First-principles data

Task: estimate the DFT (PBEsol) result for Ti2HfNbC4 [P4mm] (on the lattice of Ti2TaNbC4).
Answer: resistivity at 300 K 17.4 μΩ cm